We ran DD-r²SCAN on the P_Si-C_N associate in orthorhombic Si2N2O [Cmc21] (lowest-energy configuration for each charge state) (remark: not checked against measurements) and found that its Ω_rel for q = +1 with EF at the valence-band maximum is -2.4 Å³ and its relaxation volume in charge state +1 with the Fermi level at the conduction band minimum is 7.8 Å³.
We ran DD-r²SCAN on the V_In-Si_In associate in InP (lowest-energy configuration for each charge state) and found that its Ω_rel for q = -2 with EF at the valence-band maximum is -36.3 Å³, its relaxation volume in charge state -2 with the Fermi level at the conduction band minimum is -64.4 Å³, its min. slope of formation energy vs. (001) biaxial tensile strain across orientational variants of the defect, q = -2, EF = VBM is 118 meV/%, its largest (most positive) strain derivative of the formation energy among defect orientations, (001) biaxial tension, charge state -2, Fermi level at the valence band maximum is 161 meV/%, its minimum ∂E_form/∂ε over orientations, uniaxial tension along [110] with lateral relaxation, charge state -2, Fermi level at Ev is 45 meV/% and its max. dE_f/dε over orientations (uniaxial stress ∥ [110], tensile ε > 0, q = -2, EF = E_VBM) is 80 meV/%.
When Se on Si's site next to interstitial Ni in diamond cubic Si [Fd-3m] (in its lowest form at each charge) is calculated with DD-r²SCAN, the relaxation volume ΔV_rel of the 0 charge state is 7.0 Å³, the (dE_f/dε_∥)_min over orientations, (001) biaxial strain, tension positive, q = 0 is -86 meV/%, the largest (most positive or least negative) strain derivative of the formation energy among defect orientations, (001) biaxial tension, q = 0 is 6 meV/%, the dE_f/dε for uniaxial stress ∥ [110] (ε > 0 in tension, q = 0, min. over orientations) is -48 meV/% and the highest slope of formation energy vs. tensile strain among defect orientations, uniaxial stress along [110], charge 0 is 9 meV/%.
When the Mg_Si-Mg_Si associate in 4H-SiC [P63mc] (lowest-energy configuration for each charge state) is calculated with r²SCAN (remark: the spin is unsure; not checked against measurements), the relaxation volume ΔV_rel of the 0 charge state is 14.7 Å³, the biaxial strain coefficient of the formation energy, (001) plane, tensile strain positive, charge state q = 0 is -408 meV/%, the dE_f/dε for uniaxial stress ∥ [100] (ε > 0 in tension, q = 0, min. over orientations) is -200 meV/% and the highest slope of formation energy vs. tensile strain among defect orientations, uniaxial stress along [100], charge 0 is -145 meV/%.
When the V_Si-N_i associate in orthorhombic TiSi2 [Cmcm] (vacancy on the 4c Si site whose nearest neighbor is Si at 2.51 Å, in a hole beside the vacant site) is calculated with r²SCAN, the relaxation volume V_rel calculated with a supercell of 216 lattice sites is 2.9 Å³, the d_min(defect–Si) is 1.76 Å, the offset of the N atom from the centre of the vacant lattice site is 2.26 Å and the net atomic charge of the N defect atom from Bader analysis is -2.22 e.
We ran r²SCAN on B on Si's site next to P on Si's site in HfSiO4 [I41/amd] (in its lowest form at each charge) (remark: not checked against measurements) and found that its relaxation volume ΔV_rel of the 0 charge state is -8.6 Å³, its biaxial strain coefficient of the formation energy, (001) plane, tensile strain positive, charge state q = 0 is 84 meV/%, its dE_f/dε for uniaxial stress ∥ [100] (ε > 0 in tension, q = 0, min. over orientations) is 38 meV/% and its highest slope of formation energy vs. tensile strain among defect orientations, uniaxial stress along [100], charge 0 is 42 meV/%.
We ran HSE06 on the Sr_Hf-Ba_Hf associate in monoclinic HfO2 (lowest-energy configuration for each charge state) (remark: the pair may not be bound; not checked against measurements) and found that its Ω_rel for q = -4 with EF at the valence-band maximum is 22.0 Å³, its relaxation volume in charge state -4 with the Fermi level at the conduction band minimum is 21.8 Å³, its change in formation energy per unit tensile biaxial strain in the (001) plane for charge state -4 with the Fermi level at the valence band maximum is -742 meV/% and its formation energy strain slope, uniaxial tension ∥ [100], q = -4, EF − E_VBM = 0 is -228 meV/%.
We ran DD-r²SCAN on the V_In-Sn_In associate in CuAu-type In0.5Ga0.5As (ordered alloy, lowest-energy configuration for each charge state) (remark: not checked against measurements) and found that its Ω_rel for q = -1 with EF at the valence-band maximum is -26.1 Å³, its relaxation volume in charge state -1 with the Fermi level at the conduction band minimum is -42.1 Å³, its change in formation energy per unit tensile biaxial strain in the (001) plane for charge state -1 with the Fermi level at the valence band maximum is 203 meV/%, its min ∂E_form/∂ε for uniaxial stress along tetragonal [100], tension positive, minimum taken over orientations, charge state q = -1, εF = VBM is 57 meV/% and its maximum strain derivative of the defect formation energy over orientations, uniaxial tension along [100] of the tetragonal cell, charge state -1, Fermi level at the VBM is 142 meV/%.
We ran DD-r²SCAN on the Si_In-N_O associate in bixbyite In2O3 [Ia-3] (lowest-energy configuration for each charge state) (remark: not checked against measurements) and found that its Ω_rel for q = +3 with EF at the valence-band maximum is -0.3 Å³ and its relaxation volume in charge state +3 with the Fermi level at the conduction band minimum is 16.8 Å³.
When the Na_Mg-Na_Mg associate in MgO (lowest-energy configuration for each charge state) is calculated with DD-r²SCAN (remark: not checked against measurements), the relaxation volume ΔV_rel of the 0 charge state is 11.5 Å³.
We ran HSE06 on the Zn_Ga-Zn_Ga associate in GaN (lowest-energy configuration for each charge state) (remark: not checked against measurements) and found that its Ω_rel for q = -1 with EF at the valence-band maximum is 3.8 Å³, its relaxation volume in charge state -1 with the Fermi level at the conduction band minimum is -2.3 Å³, its change in formation energy per unit tensile biaxial strain in the (001) plane for charge state -1 with the Fermi level at the valence band maximum is -15 meV/%, its minimum ∂E_form/∂ε over orientations, uniaxial tension along [100] with lateral relaxation, charge state -1, Fermi level at Ev is -26 meV/% and its max. dE_f/dε over orientations (uniaxial stress ∥ [100], tensile ε > 0, q = -1, EF = E_VBM) is 36 meV/%.
When As on B's site next to Si on B's site in cubic BAs [F-43m] (in its lowest form at each charge) is calculated with r²SCAN (remark: not checked against measurements), the relaxation volume ΔV_rel of the 0 charge state is 30.8 Å³, the (dE_f/dε_∥)_min over orientations, (001) biaxial strain, tension positive, q = 0 is -457 meV/%, the largest (most positive or least negative) strain derivative of the formation energy among defect orientations, (001) biaxial tension, q = 0 is -332 meV/%, the dE_f/dε for uniaxial stress ∥ [110] (ε > 0 in tension, q = 0, min. over orientations) is -237 meV/% and the highest slope of formation energy vs. tensile strain among defect orientations, uniaxial stress along [110], charge 0 is -116 meV/%.
When one S atom captured by the Si monovacancy in orthorhombic ZrSi2 [Cmcm] (lowest-energy Si site, S coordinated by 8 Si and 4 Zr) is calculated with r²SCAN (remark: rough, from a coarse k-mesh), the V_rel is 3.2 Å³.
When the Cu_Ga-As_Ga associate in GaAs (lowest-energy configuration for each charge state) is calculated with HSE06, the Ω_rel for q = -1 with EF at the valence-band maximum is 2.0 Å³, the relaxation volume in charge state -1 with the Fermi level at the conduction band minimum is -16.8 Å³, the change in formation energy per unit tensile biaxial strain in the (001) plane for charge state -1 with the Fermi level at the valence band maximum is -10 meV/%, the minimum ∂E_form/∂ε over orientations, uniaxial tension along [110] with lateral relaxation, charge state -1, Fermi level at Ev is -14 meV/% and the max. dE_f/dε over orientations (uniaxial stress ∥ [110], tensile ε > 0, q = -1, EF = E_VBM) is 4 meV/%.
When the Zr_Al-F_O associate in α-Al2O3 [R-3c] (lowest-energy configuration for each charge state) is calculated with DD-r²SCAN (remark: the spin is unsure; not checked against measurements), the relaxation volume ΔV_rel of the 0 charge state is 16.1 Å³, the biaxial strain coefficient of the formation energy, (001) plane, tensile strain positive, charge state q = 0 is -327 meV/%, the dE_f/dε for uniaxial stress ∥ [100] (ε > 0 in tension, q = 0, min. over orientations) is -200 meV/% and the highest slope of formation energy vs. tensile strain among defect orientations, uniaxial stress along [100], charge 0 is -73 meV/%.
When Fe on C's site in C [Fd-3m] (in its lowest form at each charge) is calculated with HSE06, the Ω_rel for q = -1 with EF at the valence-band maximum is 8.6 Å³, the relaxation volume in charge state -1 with the Fermi level at the conduction band minimum is 7.7 Å³, the change in formation energy per unit tensile biaxial strain in the (001) plane for charge state -1 with the Fermi level at the valence band maximum is -443 meV/%, the minimum ∂E_form/∂ε over orientations, uniaxial tension along [110] with lateral relaxation, charge state -1, Fermi level at Ev is -258 meV/% and the max. dE_f/dε over orientations (uniaxial stress ∥ [110], tensile ε > 0, q = -1, EF = E_VBM) is -181 meV/%.
We ran r²SCAN on the Sn_Ge-N_Ge associate in Ge (lowest-energy configuration for each charge state) and found that its Ω_rel for q = +1 with EF at the valence-band maximum is -13.3 Å³, its relaxation volume in charge state +1 with the Fermi level at the conduction band minimum is -5.9 Å³, its change in formation energy per unit tensile biaxial strain in the (001) plane for charge state +1 with the Fermi level at the valence band maximum is 78 meV/%, its minimum ∂E_form/∂ε over orientations, uniaxial tension along [110] with lateral relaxation, charge state +1, Fermi level at Ev is 36 meV/% and its max. dE_f/dε over orientations (uniaxial stress ∥ [110], tensile ε > 0, q = +1, EF = E_VBM) is 40 meV/%.
We ran HSE06 on the F_i-F_i associate in fluorite CaF2 (lowest-energy configuration for each charge state) (remark: not checked against measurements) and found that its relaxation volume ΔV_rel of the 0 charge state is 16.9 Å³.
When the Ti_Zr-C_O associate in monoclinic ZrO2 (lowest-energy configuration for each charge state) is calculated with DD-r²SCAN (remark: not checked against measurements), the Ω_rel for q = +4 with EF at the valence-band maximum is 4.9 Å³, the relaxation volume in charge state +4 with the Fermi level at the conduction band minimum is 6.2 Å³, the change in formation energy per unit tensile biaxial strain in the (001) plane for charge state +4 with the Fermi level at the valence band maximum is -77 meV/% and the formation energy strain slope, uniaxial tension ∥ [100], q = +4, EF − E_VBM = 0 is 94 meV/%.
When the Li_i-N_O associate in ZnO (lowest-energy configuration for each charge state) is calculated with HSE06 (remark: not checked against measurements), the relaxation volume ΔV_rel of the 0 charge state is 5.8 Å³, the biaxial strain coefficient of the formation energy, (001) plane, tensile strain positive, charge state q = 0 is -49 meV/%, the dE_f/dε for uniaxial stress ∥ [100] (ε > 0 in tension, q = 0, min. over orientations) is -16 meV/% and the highest slope of formation energy vs. tensile strain among defect orientations, uniaxial stress along [100], charge 0 is -9 meV/%.
When Sc on Al's site next to a vacancy of Al in wurtzite AlN [P63mc] (in its lowest form at each charge) is calculated with r²SCAN (remark: not checked against measurements), the Ω_rel for q = -1 with EF at the valence-band maximum is 9.5 Å³, the relaxation volume in charge state -1 with the Fermi level at the conduction band minimum is 2.7 Å³, the change in formation energy per unit tensile biaxial strain in the (001) plane for charge state -1 with the Fermi level at the valence band maximum is -424 meV/%, the minimum ∂E_form/∂ε over orientations, uniaxial tension along [100] with lateral relaxation, charge state -1, Fermi level at Ev is -155 meV/% and the max. dE_f/dε over orientations (uniaxial stress ∥ [100], tensile ε > 0, q = -1, EF = E_VBM) is -143 meV/%.
We ran HSE06 on the Zr_Si-P_Si associate in quartz (SiO2) [P3221] (lowest-energy configuration for each charge state) (remark: not checked against measurements) and found that its Ω_rel for q = +1 with EF at the valence-band maximum is 12.9 Å³, its relaxation volume in charge state +1 with the Fermi level at the conduction band minimum is 29.8 Å³, its change in formation energy per unit tensile biaxial strain in the (001) plane for charge state +1 with the Fermi level at the valence band maximum is -45 meV/%, its minimum ∂E_form/∂ε over orientations, uniaxial tension along [100] with lateral relaxation, charge state +1, Fermi level at Ev is -57 meV/% and its max. dE_f/dε over orientations (uniaxial stress ∥ [100], tensile ε > 0, q = +1, EF = E_VBM) is 44 meV/%.
When a Na_Cd center in CdTe (lowest-energy configuration for each charge state) is calculated with r²SCAN (remark: not checked against measurements), the Ω_rel for q = -1 with EF at the valence-band maximum is 7.1 Å³, the relaxation volume in charge state -1 with the Fermi level at the conduction band minimum is -5.7 Å³, the change in formation energy per unit tensile biaxial strain in the (001) plane for charge state -1 with the Fermi level at the valence band maximum is -12 meV/% and the formation energy strain slope, uniaxial tension ∥ [110], q = -1, EF − E_VBM = 0 is -6 meV/%.
When a Zn_Zr center in rock-salt ZrN [Fm-3m] is calculated with RPBE (remark: not checked against measurements), the V_rel is -2.0 Å³, the strain derivative of the formation energy under tensile biaxial strain in the (001) plane is 46 meV/% and the ∂E_form/∂ε for [100] uniaxial loading with free lateral relaxation, tensile strain positive is 19 meV/%.
We ran r²SCAN on the Li_Ga-Be_Ga associate in beta-Ga2O3 (lowest-energy configuration for each charge state) (remark: not checked against measurements) and found that its relaxation volume ΔV_rel of the 0 charge state is -1.2 Å³.
When a Ni_Al center in AlAs (lowest-energy configuration for each charge state) is calculated with HSE06 (remark: not checked against measurements), the relaxation volume ΔV_rel of the 0 charge state is -5.0 Å³, the biaxial strain coefficient of the formation energy, (001) plane, tensile strain positive, charge state q = 0 is 25 meV/% and the formation energy change per unit tensile strain under [110] uniaxial stress, defect charge 0 is 12 meV/%.
When a C_i center in C-type Y2O3 (in the energetically most favorable arrangement on its migration route) is calculated with PBEsol (remark: a rival form or path lies close; not checked against measurements), the Ω_rel for q = -2 with EF at the valence-band maximum is 11.7 Å³ and the relaxation volume in charge state -2 with the Fermi level at the conduction band minimum is 3.5 Å³.
We ran r²SCAN on a Br_i center in GaP (in the energetically most favorable arrangement on its migration route) (remark: not checked against measurements) and found that its Ω_rel for q = +1 with EF at the valence-band maximum is 28.9 Å³ and its relaxation volume in charge state +1 with the Fermi level at the conduction band minimum is 25.9 Å³.
We ran HSE06 on the Mg_Si-C_Si associate in beta-Si3N4 [P63/m] (lowest-energy configuration for each charge state) (remark: not checked against measurements) and found that its Ω_rel for q = -1 with EF at the valence-band maximum is 4.9 Å³ and its relaxation volume in charge state -1 with the Fermi level at the conduction band minimum is 2.7 Å³.
When a Sb_i center in rutile GeO2 (in the energetically most favorable arrangement on its migration route) is calculated with PBEsol (remark: a rival form or path lies close; not checked against measurements), the Ω_rel for q = +3 with EF at the valence-band maximum is 32.7 Å³ and the relaxation volume in charge state +3 with the Fermi level at the conduction band minimum is 57.4 Å³.
When the V_La-Zr_La associate in A-type La2O3 (lowest-energy configuration for each charge state) is calculated with HSE06 (remark: not checked against measurements), the Ω_rel for q = -2 with EF at the valence-band maximum is 3.8 Å³, the relaxation volume in charge state -2 with the Fermi level at the conduction band minimum is 2.1 Å³, the change in formation energy per unit tensile biaxial strain in the (001) plane for charge state -2 with the Fermi level at the valence band maximum is -58 meV/%, the minimum ∂E_form/∂ε over orientations, uniaxial tension along [100] with lateral relaxation, charge state -2, Fermi level at Ev is -17 meV/% and the max. dE_f/dε over orientations (uniaxial stress ∥ [100], tensile ε > 0, q = -2, EF = E_VBM) is -1 meV/%.
We ran r²SCAN on an added La atom in Al2La [Fd-3m] (having taken the site of one Al, which it pushed off) and found that its relaxation volume V_rel calculated with a supercell of 192 lattice sites is 59.6 Å³ and its d_min(defect–Al) is 2.98 Å.